* Li3Zn2 in R-3m: DFT (r2SCAN) resistivity–mean free path product along the worst axis 17.1 ×10⁻¹⁶ Ω m²